Calculated properties

Calculations on 6H-zinc sulfide (space group P63mc) (initial space group P63mc, form 2) with PBEsol yield an energy relative to the P63mc (form 1) structure of -0.13 meV/atom.

With PBEsol, we obtain for TiCoNi2Al4 (space group Pm) (on the lattice of TiCoNi2Si4) a mean distance to the nearest neighbour of 2.316 Å and a mean distance from the Al site to its first shell of neighbours of 2.565 Å.

With rev-vdW-DF2, we obtain for In2AgZn (space group Fm-3m) a volume of 21.8 Å³ per atom.

With PBEsol, we obtain for HfVO4 (space group I41md) a formation energy of -2.98 eV per atom.

Calculations on gold(I) bromide (AuBr) (space group Fm-3m) with r²SCAN+D3(BJ) yield a density of states within about 0.2 eV of the Fermi level of 0.276 states/eV per atom and a mean Fermi velocity of 4.071 10⁵ m/s.

Calculations on Cs2SiF6 (space group Fm-3m) (+2% uniaxial strain along [111]) with PBEsol yield a static dielectric constant of 5.8.

With PBEsol, we obtain for MnPtBi (space group P42/mmc) a density of states within about 0.2 eV of the Fermi level of 0.489 states/eV per atom, a spin polarisation near the Fermi level of -16.32 % and a largest spin moment on one atom of 4.091 μB.

Calculations on BST50 (BaSrTi2O6) (space group Amm2) (under +3.6% shear between [010] and [001]) with MACE-MPA-0 (machine-learned potential) yield an energy relative to the unstrained cell of 1.142 meV/atom and a shear stress of 0.796 GPa.

With PBEsol, we obtain for cubic spinel AgIn5S8 (space group F-43m) (-1% (001) biaxial strain) a density of 4.967 g/cm³, a mean distance to the nearest neighbour of 2.505 Å, a shortest distance from S to its first shell of neighbours of 2.457 Å, a longest distance from S to its first shell of neighbours of 2.702 Å and a strain normal to the (001) plane of 1.504 %. In experiments on unstrained AgIn5S8 (spinel, Fd-3m), the density is 4.85 g/cm³ (experimental, not X-ray).

Calculations on InGa3O6 (space group Cm) (+4.5% biaxial strain in the (001) plane) with PBE+D3(BJ) yield a volume of 12.6 Å³ per atom.

Calculations on YInAl2N4 (space group P2/m) with RPBE yield a calculated smallest direct gap of 1.619 eV.

Calculations on MgCdZnO3 (space group Imm2) (-1.5% uniaxial strain along [100]) with PBE (remark: doubtful) yield a static dielectric constant of 9.9.

With LAK, we obtain for a 2D slab of bismuth telluride (Bi2Te3) an ionization energy of 5.62 eV.

With PET-OMat-S (machine-learned potential), we obtain for CdHgSTe (space group P3m1) a volume of 31.6 Å³ per atom.

With revPBE+D3(BJ), we obtain for CdZnSeTe (space group R3m) (+1.6% (0001) biaxial strain) (remark: without LO-TO splitting) a highest zone-center phonon of 210 cm⁻¹.

Calculations on MgHfSi (space group P63/mmc) with PET-MAD-S 1.6 (machine-learned potential) yield a formation energy of -0.24 eV per atom.

With PET-OMat-S (machine-learned potential), we obtain for IrCo2CuAl2 (space group P-4m2) a lowest optical phonon at the zone centre (negative if imaginary) of -115.9 cm⁻¹.

With PBEsol, we obtain for WMoO6 (space group P4/mmm) (remark: doubtful) a density of states within about 0.2 eV of the Fermi level of 0.081 states/eV per atom.

Calculations on diopside (calcium magnesium metasilicate) (space group C2/c) (ε_[010] = -0.75%, uniaxial) with PBE yield a longest distance from Ca to its first shell of neighbours of 2.811 Å and a mean transverse strain of 0.171 %.

With r2SCAN, we obtain for HfTi3O8 (space group C2/m) (+0.75% uniaxial strain along [001]) (remark: doubtful) an electron effective mass of 0.99 electron masses.

Calculations on MgZnO2 (space group P-3m1) with MACE-MPA-0+D3(BJ) (machine-learned potential) yield a formation energy of -2.23 eV per atom.

With PBE, we obtain for sodium ferrite (NaFeO2) (space group C2/m) (+1% (100) biaxial strain) (remark: doubtful: the gap is so narrow that the bands may be crossed or inverted) a calculated band gap of 0.08 eV.

With PBE+D3(BJ), we obtain for CuBiF4 (space group R-3m) an electron effective mass of 0.97 electron masses.

Calculations on Mn2FePtZn4 (space group Pmmm) with PBEsol yield a formation energy of -0.08 eV per atom.

With rVV10, we obtain for Y2PF3 (space group Cmmm) (remark: doubtful) a hole mass (harmonic mean over directions) of 2.315 m_e.

Calculations on TaWC2 (space group R-3m) (+2.4% uniaxial strain along [1-100], other dimensions held) with rev-vdW-DF2 yield a mean Fermi velocity of 7.036 10⁵ m/s.

Calculations on Sr3CuCrO6 (space group C2/c) with PBE+U yield a lattice constant a of 9.375 Å, a lattice constant b of 9.929 Å, a lattice constant c of 6.654 Å and a β of the conventional cell of 93.30 °.

With r²SCAN+rVV10, we obtain for In2AlB3N6 (space group P-6) an electron effective mass of 0.63 electron masses.

Calculations on NiHI (space group P63/mmc) with PBE yield a density of 5.683 g/cm³, a mean distance to the nearest neighbour of 1.924 Å, a lattice constant a of 4.422 Å, a lattice constant c of 6.440 Å and a mean distance from the Ni site to its 2 nearest neighbours of 1.610 Å.

With rev-vdW-DF2, we obtain for Bi2SeTe2 (space group R3m) a density of 7.653 g/cm³, a mean distance to the nearest neighbour of 3.043 Å, a lattice constant a of 4.346 Å, a lattice constant c of 29.94 Å and a mean distance from the Bi site to its 6 nearest neighbours of 3.129 Å. In experiments on Bi2SeTe2 (kawazulite, R-3m), the density is 8.08 g/cm³ (calculated from X-ray cell).

Calculations on chalcopyrite silver indium sulfide (-3% (110) biaxial strain) with PBEsol (remark: without LO-TO splitting) yield a highest zone-center phonon of 324 cm⁻¹.

With r2SCAN, we obtain for Pb2Sn2TeSSe2 (space group P4/mmm) a formation energy of -0.47 eV per atom.